Calculated properties

MACE-MPA-0 (machine-learned potential) predicts that BaMgCu5P2 (space group P4/mmm) (remark: without LO-TO splitting) has a highest-frequency Γ mode without LO–TO splitting of 305 cm-1.
PET-OMat-S (machine-learned potential) gives AsCLu₃ (space group Cmcm, #63) (remark: without LO-TO splitting) a highest-frequency Γ mode without LO–TO splitting of 488 cm-1.
MACE-MPA-0 (machine-learned potential) predicts that YHfCoGe2 (space group I-4m2) (remark: without LO-TO splitting) has a highest-frequency Γ mode without LO–TO splitting of 220 cm-1.
vdW-DF-cx gives Sr2SH2 (space group P-3m1) (remark: without LO-TO splitting) a highest-frequency Γ mode without LO–TO splitting of 889 cm-1.
SevenNet-0 (machine-learned potential) predicts that FeCo2Pt5Ni2 (space group P2/m) (remark: without LO-TO splitting) has a highest-frequency Γ mode without LO–TO splitting of 217 cm-1.
PBEsol gives Ru3PtNiAl5 (space group P4mm) (remark: without LO-TO splitting) a highest-frequency Γ mode without LO–TO splitting of 379 cm-1.
PBEsol gives C15 HfW₂ (remark: without LO-TO splitting) a highest-frequency Γ mode without LO–TO splitting of 276 cm-1.
SevenNet-0 (machine-learned potential) predicts that MgNiPtTi (space group F-43m, #216) (remark: without LO-TO splitting) has a highest-frequency Γ mode without LO–TO splitting of 292 cm-1.
PBEsol gives PoZr (space group P6₃/mmc, #194) (+0.5% strain applied along the [1-100] axis) (remark: without LO-TO splitting) a highest-frequency Γ mode without LO–TO splitting of 175 cm-1.
PET-MAD-S 1.6 (machine-learned potential) predicts that C₃MoNTi₃ (space group R3m, #160) (remark: without LO-TO splitting) has a highest-frequency Γ mode without LO–TO splitting of 665 cm-1.
B1WC predicts that AlBeIrTi (space group F-43m, #216) (remark: without LO-TO splitting) has a highest-frequency Γ mode without LO–TO splitting of 411 cm-1.
PBEsol predicts that NaO₄U (space group R-3m, #166) (under biaxial strain of +3.6% in the (0001) plane) (remark: without LO-TO splitting) has a highest-frequency Γ mode without LO–TO splitting of 760 cm-1.
PBEsol predicts that BrCdCl₂Rb (space group P4/mmm, #123) (remark: without LO-TO splitting) has a highest-frequency Γ mode without LO–TO splitting of 243 cm-1.
SevenNet-0 (machine-learned potential) gives Al₂Ru₅ (space group R-3m, #166) (remark: without LO-TO splitting) a highest-frequency Γ mode without LO–TO splitting of 321 cm-1.
PET-OMat-S (machine-learned potential) gives Mo₃NiRh₄ (space group Cmm2, #35) (remark: without LO-TO splitting) a highest-frequency Γ mode without LO–TO splitting of 212 cm-1.
MACE-MPA-0 (machine-learned potential) gives Cu₄PdSn (space group F-43m, #216) (remark: without LO-TO splitting) a highest-frequency Γ mode without LO–TO splitting of 299 cm-1.
MACE-MPA-0 (machine-learned potential) gives Ge₂Ir (space group C2/m, #12) (remark: without LO-TO splitting) a highest-frequency Γ mode without LO–TO splitting of 269 cm-1.
PBEsol predicts that C₂V₂Zr (space group Immm, #71) (remark: without LO-TO splitting) has a highest-frequency Γ mode without LO–TO splitting of 704 cm-1.
PET-OMat-S (machine-learned potential) gives CoCu₈ (space group I4/mmm, #139) (remark: without LO-TO splitting) a highest-frequency Γ mode without LO–TO splitting of 229 cm-1.
PET-OMat-S (machine-learned potential) predicts that Co₈TiW₃ (space group P3m1, #156) (remark: without LO-TO splitting) has a highest-frequency Γ mode without LO–TO splitting of 391 cm-1.
SevenNet-l3i5 (machine-learned potential) predicts that Ir₂NiSiTi₃Zn₂ (space group Amm2, #38) (remark: without LO-TO splitting) has a highest-frequency Γ mode without LO–TO splitting of 358 cm-1.
SevenNet-l3i5 (machine-learned potential) gives Co₃Cu₄IrTe₈ (space group R-3m, #166) (remark: without LO-TO splitting) a highest-frequency Γ mode without LO–TO splitting of 274 cm-1.
PET-OMat-S (machine-learned potential) predicts that Ni2AgSn (space group F-43m) (remark: without LO-TO splitting) has a highest-frequency Γ mode without LO–TO splitting of 188 cm-1.
MACE-MPA-0 (machine-learned potential) predicts that Zn2WO4 (space group C2/c) (remark: without LO-TO splitting) has a highest-frequency Γ mode without LO–TO splitting of 807 cm-1.